{"compound": "NbB3", "space_group": "R-3m", "method": "MACE-MPA-0 (machine-learned potential)", "shear modulus (Hill average) [GPa]": 162.2, "Young's modulus (Hill average) [GPa]": 387.1, "elastic constant C11 [GPa]": 467.9, "elastic constant C12 [GPa]": 109.4, "elastic constant C13 [GPa]": 124.6, "elastic constant C33 [GPa]": 282.6}
{"compound": "Mg2CdPd3Zn2", "space_group": "Immm", "method": "mBEEF", "volume [Å³ per atom]": 15}
{"compound": "HfZrGe2As2", "space_group": "P4mm", "method": "DFT-PBEsol", "remark": "without LO-TO splitting", "highest zone-center phonon frequency [cm⁻¹]": 237}
{"compound": "MgLu2GeO6", "space_group": "R3", "method": "DFT-HSE06", "calculated smallest direct gap [eV]": 6.101}
{"compound": "SrNiSO6", "space_group": "#149", "method": "MACE-MPA-0 (machine-learned potential)", "shear modulus (Hill average) [GPa]": 46.70, "Young's modulus (Hill average) [GPa]": 121.5, "elastic constant C11 [GPa]": 232.3, "elastic constant C12 [GPa]": 93.52, "elastic constant C13 [GPa]": 43.93, "elastic constant C33 [GPa]": 138.4}
{"compound": "CsNa2As", "space_group": "#225", "method": "DFT-r2SCAN", "mean electron effective mass [electron masses]": 0.13}
{"compound": "W4Ru3", "space_group": "#160", "method": "MACE-MPA-0 (machine-learned potential)", "remark": "without LO-TO splitting", "highest zone-center phonon frequency [cm⁻¹]": 181}
{"compound": "AgBS2", "space_group": "#122", "system": "ε_biax = -3% in the (001) plane, all other strains zero", "method": "MGGAC", "calculated smallest direct gap [eV]": 2.659}
{"compound": "NaHgSbO4", "space_group": "#82", "method": "DFT-HSE06", "remark": "doubtful: it relaxed to a cell whose proportions differ from the given one's by over 8%", "volume [Å³ per atom]": 19}
{"compound": "KCaAs", "space_group": "P4/nmm", "system": "on the lattice of KCaP", "method": "r2SCAN+D3(BJ)", "calculated smallest direct gap [eV]": 2.273}
{"compound": "β-magnesium silicide", "system": "ε = -3.6% along [001], all other strain components zero", "method": "DFT-HSE06", "mean distance to the nearest neighbour [Å]": 2.708, "shortest distance from Si to its first shell of neighbours [Å]": 2.708, "longest distance from Si to its first shell of neighbours [Å]": 2.708}
{"compound": "B2NP", "space_group": "#115", "system": "biaxial ε∥ = -1.5%, (110) plane", "method": "DFT-r2SCAN", "remark": "without LO-TO splitting", "highest zone-center phonon frequency [cm⁻¹]": 1009}
{"compound": "HfCuIn", "space_group": "#186", "method": "DFT-PBEsol", "density of states within about 0.2 eV of the Fermi level [states/eV per atom]": 0.270, "shear modulus (Hill average) [GPa]": 66.25, "Young's modulus (Hill average) [GPa]": 167.3, "elastic constant C11 [GPa]": 213.0, "elastic constant C12 [GPa]": 94.49, "elastic constant C13 [GPa]": 74.76}
{"compound": "HfZr2PbO8", "space_group": "#121", "method": "DFT-PBEsol", "bulk modulus [GPa]": 184}
{"compound": "Nb6Cu5Rh", "space_group": "#12", "method": "DFT-HSE06", "calculated band gap [eV]": 0.0}
{"compound": "Cd3STeSe", "space_group": "#8", "method": "DFT-PBEsol", "formation energy [eV per atom]": -0.5}